Calculated properties

PBEsol on rescaled r²SCAN geometries gives the C-P pair (interstitial C and P on Ru's site) in Ru (space group No. 194) (periodic simulation cell of 96 sites) (remark: not checked against measurements; the interaction reaches far, so further shells and periodic images may matter) a binding energy of the lowest-energy configuration found (positive = attractive) of 0.313 eV.

HSE06 ΔSCF on r²SCAN geometries gives an In atom (with a share of the trapped electrons; neighbours O at 2.19, 2.26, 2.28, 2.33 and 2.39 Å; nearest metal Zn at 2.76 Å; 1.8 Å from the defect) at an O vacancy (charge 0; the missing O was bonded to 1 In and 2 Zn; nearest metals Zn at 1.8 Å, In at 1.8 Å, Zn at 1.8 Å, In at 3.4 Å and In at 3.4 Å) in amorphous mixed oxide of indium, gallium and zinc in the atomic proportions 1:3:2 (remark: not checked against measurements; a learned potential made the glass) an indium 3d core-level binding energy minus its mean value in the film without defects of -0.45 eV.

TASK predicts that near-interfacial O_i defect in an a-HfO2/a-InGa3Zn2O8 stack (6.3 Å into the amorphous InGa3Zn2O8 from interface 1, bonded to 1 Ga + 1 O at charge +1, bonded to 1 Ga + 1 In + 2 Zn at charge -2) (remark: one site in one model; shallow levels aren't counted) has a thermodynamically stable charge state with E_F at the valence band maximum of amorphous InGa3Zn2O8 of 1 e and a stable charge q with the Fermi energy at the amorphous InGa3Zn2O8 conduction-band edge of -2 e.

ωB97X-D3(BJ) gives the reactant complex (RC) of the protolysis SiH2I2(g) + (CH3)2NNH2(g) → SiHI2NHN(CH3)2(g) + H2(g) (in the singlet electronic state) a ΔS with respect to the free reactants at 298 K and 1 bar of -172.2 J/(mol K) and a total Hirshfeld charge of the reactant 1 fragment of -0.21 e.

optB88-vdW//rev-vdW-DF2 predicts that CC(O)CHC(C)O adsorbed on Al/Cu-terminated η2-CuAl(001) (axes b < c < a) (remark: the same calculation in rev-vdW-DF2 missed its lab check) has a formation energy E_f with respect to gaseous CH4, H2O and H2 of 6.48 eV.

RPBE on rescaled r²SCAN geometries predicts that H trapped at a vacancy of Co in cobalt silicide CoSi (space group No. 198) (H adjacent to 2 Co and 1 Si) (remark: not checked against measurements) has an E_b of interstitial H to the vacancy (no ZPE, E_b > 0 for attraction) of 0.24 eV and a trapping energy of interstitial hydrogen at the vacancy (positive if trapping is favourable, including r2SCAN zero-point energy) of 0.26 eV.

DD-r²SCAN gives Sc on Hf's site next to interstitial Cu in monoclinic HfO2 (space group P21/c) (net spin 0 μB at charge +2 and 1 μB at charge +1) (remark: such values missed their lab check) an emission FWHM at 0 K for electron capture in charge state +2 of 0.60 eV.

r²SCAN+rVV10 gives the reaction Al-O + HCl → Al-Cl + H-O of one molecule with one Al-O bond in amorphous Al3O3N (at one 1.7 Å bond picked for a low product, with the attacked Al bonded to 4 O, and the leaving O to 2 Al at an angle of 166° to the bond, in the product) (remark: a learned potential made the glass; other bonds change too; the molecule falls apart with no barrier; the attacked bond doesn't fully break) a partial charge of the attacked aluminum from Bader analysis of 2.50 e, a partial charge (Bader) on the leaving O of -1.51 e, a net Bader charge on the reacting molecule's Cl of -0.85 e and a Bader effective charge of the H atom that undergoes transfer of 0.64 e.

HSE06 on r²SCAN geometries gives a Zn atom (bonded to 4 O at 1.92 to 2.44 Å) in non-crystalline In-Zn oxide of metal composition In:Zn = 1:5 (quenched, defect-free, sample ID 3) (remark: such values missed their lab check; a learned potential made the glass) a ⁶⁷Zn quadrupolar coupling constant C_Q of 42.8 MHz.

HSE06 predicts that C_O-F complex near the a-SiO2/a-InGaZnO4 interface (z = 1.7 Å into amorphous InGaZnO4, with z = 0 at interface 1) (remark: one site in one model; the passivant doesn't stay bonded at the defect; includes a wider rearrangement of the stack; not checked against measurements) has a dissociation energy for release of a free F atom, defect charge q = 0 in both initial and final states of 3.88 eV and a dissociation energy for release of a free F atom, defect charge q = -1 in both initial and final states of 4.01 eV.

RPBE on rescaled r²SCAN geometries predicts that helium at an interstitial site in tungsten silicide WSi2 (space group No. 139) (preferred site, He with 4 neighboring Si, referenced to gas-phase He) (remark: not checked against measurements) has an energy of solution ΔE_sol (ZPE not included) of 5.65 eV and an energy of solution corrected for zero-point vibrations using r2SCAN frequencies of 5.80 eV.

RPBE//rev-vdW-DF2 predicts that atomic Al adsorbed on Al/Ni-terminated NiAl(110) precovered with 5.3 Al(CH3) per nm² (supercell area of 0.94 nm²) (remark: the same calculation in rev-vdW-DF2 missed its lab check on clean surfaces) has a formation energy relative to the Al bulk phase of 0.26 eV and a ΔE_ads relative to the clean surface (positive = weaker adsorption) of -0.07 eV.